1. slab model of the tetragonal HfO2 (110) surface (P42/nmc, free-standing, 6 cation layers), hkl in the 3.6 × 3.6 × 5.2 Å cell setting, NH-for-O substitution at 2 per 26 Å² on each face: HSE06 on r2SCAN+rVV10 geometries (remark: not checked against measurements; it may have no barrier to the lower form; sensitive to the arrangement of H; only metastable) magnitude of the difference between its faces' vacuum levels 0.00 eV